DFT results

Within DFT (PBEsol), F diffusion along the coincidence interface of Rh(111) with TiN(001) (matched at 16:11 surface cells, rotated by 4.3°, TiN strained by 2.4% and -0.8%) (remark: the same calculation in r2SCAN missed its lab check; an idealized interface) is found to have an energy penalty for substitutional occupancy by F relative to its most stable state there of 0.00 eV, an E(F_Rh + V_Rh pair) − E(most stable F state there) of 0.41 eV and an energy difference between interstitial F and the most stable state of F there of 1.44 eV.